Formula & Symmetry & Method & Result \\
\hline
In$_9$Zn$_2$Ba & P6/mmm, hexagonal & DFT (r2SCAN) & real part of the dielectric function at 633 nm -29; imaginary part of the relative permittivity at 633 nm 26 \\
Zn$_3$IrNi$_{12}$ & P4/mmm, tetragonal & DFT (r2SCAN) & G 89.3 GPa; Young's modulus E 234 GPa; Poisson's coefficient ν 0.31; volumetric mass density 10.2 g cm⁻³; bulk modulus 205 GPa; A^U 1.3 \\
AlZnB & P3m1, trigonal & DFT (r2SCAN) & lightness in the CIE L*a*b* color space 89; CIELAB a* (+ red, − green) 1; b* (CIELAB color) -1; CIE 1976 a,b chroma 2 \\
Rh$_3$VGe$_2$ & Imma, orthorhombic & DFT (r2SCAN) & average atomic basin volume of vanadium from Bader analysis 10.2 Å3; average atomic basin volume of rhodium from Bader analysis 16.0 Å3; average atomic basin volume of germanium from Bader analysis 12.7 Å3 \\